Compound, Method, Remark, "E_TS − E_IS, with the reactants adsorbed separately as the initial state [eV]"
Al(CH₃)₂* + MoO₂I₂* → Al(CH₃)₂I* + MoO₂I* on Mo(321), r2SCAN+rVV10//rev-vdW-DF2, "the same calculation in rev-vdW-DF2 missed its lab check; the barrier may be too low, as DFT didn't follow the whole path; only an estimate, as no saddle converged; the top lies below the separated reactants or products", 0.21